DFT results

MgZr2In (space group Fmmm, No. 69) by DFT-PBEsol (remark: doubtful: the cell and its end members may not have kept one structure) -> energy of mixing from MgZr3 and MgIn3 in the I4/mmm structure -200.9 meV/atom